DFT results

trigonal HfLaSbO6 (No. 149) (at 300 K) was studied in r2SCAN, where its κph equals 6.1 W m-1 K-1, its isotopically pure lattice thermal conductivity equals 6.1 W m-1 K-1, its κL at 100 nm grain size equals 4.1 W m-1 K-1, its lattice contribution to the thermal diffusivity equals 2.7 mm²/s, its heat capacity at constant volume (Cv) equals 2.22 MJ/(m³ K) and its anharmonic phonon line width in % of frequency (heat-capacity-weighted average) equals 1.4.
orthorhombic ScSe3 (No. 63) was studied in r²SCAN+rVV10, where its one-dimensional rms displacement of Sc atoms at 298 K equals 0.089 Å and its one-dimensional rms displacement of Se atoms at 298 K equals 0.093 Å.
orthorhombic AgCaF3 (No. 62) was studied in r2SCAN, where its root-mean-square displacement of silver atoms along a at 298 K equals 0.130 Å, its √⟨u_b²⟩ of Ag at 298 K equals 0.164 Å, its rms thermal displacement of Ag atoms parallel to c at 298 K equals 0.143 Å, its root-mean-square displacement of calcium atoms along a at 298 K equals 0.102 Å, its √⟨u_b²⟩ of Ca at 298 K equals 0.107 Å and its rms thermal displacement of Ca atoms parallel to c at 298 K equals 0.110 Å.
Within r²SCAN+rVV10, tetragonal LiFrPo (No. 129) (at 300 K) is found to have a 3rd-order/2nd-order force ratio in percent for thermal displacements with classical statistics of 26, a percentage contribution of four-phonon processes to the scattering of heat-carrying phonons of 14 and a wave-like tunneling share of κL in percent of 6.
Within r²SCAN+U, trigonal SnMnTeO6 (No. 163) (at 600 K) is found to have a κph of 3.8 W m-1 K-1, an isotopically pure lattice thermal conductivity of 3.8 W m-1 K-1, a κL at 100 nm grain size of 3.0 W m-1 K-1, a lattice contribution to the thermal diffusivity of 1.2 mm²/s, a heat capacity at constant volume (Cv) of 3.11 MJ/(m³ K) and an anharmonic phonon line width in % of frequency (heat-capacity-weighted average) of 2.9.
monoclinic CrCoS3 (No. 11) (at 300 K) was studied in r2SCAN, where its phononic part of the thermal conductivity for heat flow along the crystallographic a axis equals 9.5 W m-1 K-1, its lattice thermal conductivity along [010] equals 19 W m-1 K-1 and its lattice thermal conductivity along the c axis equals 6.7 W m-1 K-1.
trigonal MgBa3Si2O8 (No. 147) was studied in r2SCAN, where its ΔE_hull equals 3 meV per atom, its crystal binding energy relative to isolated atoms equals 6.07 eV/atom and its density equals 5.18 g/cc.
YPS (Pnma) was studied in HSE06 + spin-orbit coupling, where its ni(600 K) equals 2.6e+16 cm⁻³ and its ni(900 K) equals 8.2e+17 cm⁻³.